DFT results

[DFT (PBE)] ordered Y3Sc0.5In0.5N4 (P2/m, monoclinic): lattice parameter along the a axis = 5.947 Å, b-axis length = 3.424 Å, cell length c = 11.26 Å, volumetric mass density = 5.918 g/cc, average nearest-neighbor distance = 2.395 Å, lattice parameter β (conventional cell) = 99.82 °
[DFT (PBE)] InGaAlN3 (P3m1), -2.25% biaxial strain in the (0001) plane, other dimensions held: effective mass of electrons = 0.14 mₑ
[DFT (PBEsol)] WSi2C3 (P3m1): mean density of states in a window of roughly ±0.4 eV centred on E_F = 0.263 states/eV per atom
[WC] α-FeHO2, ferromagnetic (010) sheets with alternating magnetization: calculated min. direct gap = 0.309 eV
[r2SCAN+rVV10] YLuO3 (R32): calculated energy band gap = 4.79 eV
[DFT (PBE)] ordered In0.5Ga1.5O3 (Cm, monoclinic), (001)-plane biaxial strain: +4.5%, cell clamped out of plane: ΔE vs. the undeformed cell = 43.97 meV per atom, mean in-plane stress σ_∥ (positive = tensile) = 12.18 GPa
[PBE+D3(BJ)] Al2GaN3 (P6_3mc, hexagonal) (remark: doubtful: it includes the strain energy of another functional's geometry): configurational energy relative to the ordered P3m1 structure containing 17% unlike pairs = 1.012 meV per atom
[DFT-LDA] O2SnZn (P4mm, tetragonal): mean atomic volume = 16.1 Å³/atom